Simulation summary

[PBEsol] (2×1) Si(001) with H termination everywhere else, band of the Ge-Cl stretch of Cl bonded to Ge (one mode per cell) at the reacting site after the step SiH3Cl(g) → SiH3* + Cl* (at neighbouring atoms of two dimers in one row (bare Ge and bare Ge)), cell area 2.4 nm² (remark: not checked against measurements; the product may have lower forms; rough, from few k-points): infrared intensity (per cell, summed over both in-plane directions) = 15 km/mol